Calculated properties

SevenNet-l3i5 (machine-learned potential) gives the neutral titanium vacancy (VTi) (next to 6 Al and 6 Ti) in Ti2Al in P-62m (36-atom host supercell, Al-rich regime) a formation energy of 1.22 eV.

PET-OMat-S (machine-learned potential) gives a neutral H interstitial in HfSnSi2O8 in Cmmm (48-atom cell, from the pure elements) a formation energy of 0.03 eV.

LDA predicts that a neutral N vacancy (next to 1 Cu) in La3CuN3 in P4/mmm (28-atom cell, from the pure elements) (remark: doubtful: it includes the strain energy of another functional's geometry) has a formation energy of 3.29 eV.

HSE06 predicts that a neutral Cu vacancy in BaCuO2 in P3121 (36-atom cell, from the pure elements) (remark: doubtful: it includes the strain energy of another functional's geometry) has a formation energy of 1.20 eV.

rMS-RPBEl gives neutral copper on the silver site (CuAg) in W2Ag2CuAl3 in P4mm (32 atoms per supercell, pure elements as reference) (remark: doubtful: it includes the strain energy of another functional's geometry) a formation energy of -0.41 eV.

SOGGA11 predicts that the neutral gallium vacancy (VGa) (site 2 of 3) in Ba2PdAu3Ga4 in P-4m2 (30 atoms per supercell, pure elements as reference) (remark: doubtful: it includes the strain energy of another functional's geometry) has a formation energy of 1.13 eV.

r2SCAN+D3(BJ)-ATM gives the neutral selenium vacancy (VSe) (next to 3 Bi) in In2Bi2Se5 in P-3m1 (36 atoms per supercell, pure elements as reference) a formation energy of 1.59 eV.

MACE-MPA-0 (machine-learned potential) gives a neutral oxygen interstitial defect (O_i) in Ti3Sb in I4/mmm (36-atom host supercell, Ti-rich regime) a formation energy of -4.69 eV.

r2SCAN+rVV10 gives the neutral rhodium vacancy (VRh) in Y5Rh2Pt in Fmmm (32 atoms per supercell, pure elements as reference) a formation energy of 2.42 eV.

r²SCAN gives a neutral Pt-on-Ga antisite (site 2 of 3) in Ca2PtZn3Ga4 in P-4m2 (30-atom cell, from the pure elements) a formation energy of -1.04 eV.

r2SCAN+SOC gives a neutral Li interstitial in TiSi3TaC5 in P3m1 (40-atom cell, from the pure elements) a formation energy of 0.61 eV.

BEEF-vdW gives a neutral lithium interstitial defect (Li_i) in Ba2SrNBi in P4/mmm (30 atoms per supercell, pure elements as reference) (remark: doubtful: it includes the strain energy of another functional's geometry) a formation energy of 1.02 eV.